formula, system, method, remark, mean number of cations bound to NH2, mean bond length of NH2 [Å], mean Bader charge of NH2 [e], mean number of cations bound to F, avg. bond length (F) [Å], mean F Bader charge [e]
"freestanding ZrO2 membrane with (001) faces and 6 cation layers, derived from the polar oIII polymorph (Pca2_1)", "polar axis c, 1×2 cell, with 2 × (OH⁻ added on the positive face and H⁺ added on the negative face), doped with 1 N for O and 1 F for O per 53 Å² cell, dopants in the outermost cation layer at the polarization's positive face", r2SCAN+rVV10, not checked against measurements; includes a lasting rearrangement of the host, 2, 2.29, -0.61, 2, 2.200, -0.78